First-principles data

At the r2SCAN+rVV10 level, ThP2 [Pnma] shows a net moment of 0.00 μB per atom.
At the r2SCAN level, cristobalite-type boron arsenate shows a net moment of 0.00 μB per atom.
At the r2SCAN level, HgP14Pb [Pnma, orthorhombic] shows a net moment of 0.00 μB per atom.
According to PBE, Ni5S8 [R-3m] has a net moment of 0.00 μB per atom.
According to r2SCAN+rVV10, Ni2Te4Zr [P-3m1, trigonal] has a net moment of 0.00 μB per atom.
According to r2SCAN, GaAl3(AsO4)4 [I-4] has a net moment of 0.00 μB per atom.
According to r2SCAN, AlO6Y3 [Cmc21, orthorhombic] has a net moment of 0.00 μB per atom.
At the r2SCAN+rVV10 level, NaSrPO4 [C2/m] shows a net moment of 0.00 μB per atom.
According to r2SCAN, AlF6NaZn [Imma, orthorhombic] has a net moment of 0.00 μB per atom.
At the PBE level, BaCaPt [I4/mmm, tetragonal] shows a net moment of 0.00 μB per atom.
According to r2SCAN, CuIn2Mg2 [I4/mmm, tetragonal] has a net moment of 0.00 μB per atom.
According to r2SCAN, Al6BaLa [Pmma, orthorhombic] has a net moment of 0.04 μB per atom.
According to r2SCAN+rVV10, As2CaNi2 [I4/mmm, tetragonal] has a net moment of 0.00 μB per atom.
According to HSE06+D3, P2S5SeZn2 [C2/m, monoclinic] has a net moment of 0.00 μB per atom.
According to r2SCAN, BGaNb [Cmcm, orthorhombic] has a net moment of 0.00 μB per atom.
According to r2SCAN, PPrPt3 [P4/nmm, tetragonal] (remark: 4f moments left out) has a net moment of 0.00 μB per atom.